Calculated properties

InP(001)-2×4 mixed-dimer surface, clean, reaction NH3(g) → NH2* + H* (dissociative adsorption; NH2 goes to the In atom and H to the P atom) at the two atoms of one dimer (bare In and bare P), cell area 2.77 nm² by r2SCAN+rVV10 (remark: charges from the smooth valence density) -> Bader partial charge q of the In reaction center in the transition state 0.65 e, Bader partial charge q of the P reaction center in the transition state -0.71 e, Bader partial charge q of the N reaction center in the transition state -1.33 e, Bader partial charge q of the H reaction center in the transition state 0.12 e